Computed values

[r²SCAN] TaSi2 (tantalum disilicide) [P6_222, #180], B interstitial, energetically preferred site, B with 4 Si and 4 Ta neighbors: shortest B-Si distance = 2.01 Å, shortest B-Ta distance = 2.61 Å, distance of B from the nearest ideal Si site = 1.71 Å
[r²SCAN] ZrSi2 (zirconium disilicide) [Cmcm, #63], migration of the B interstitial, in its stable configuration B displaces Si and occupies its site, at the highest-energy transition state for 3D diffusion, B coordinated by 3 Si and 3 Zr: shortest B-Si distance = 1.94 Å, shortest B-Zr distance = 2.25 Å, distance of B from the nearest ideal Si site = 1.69 Å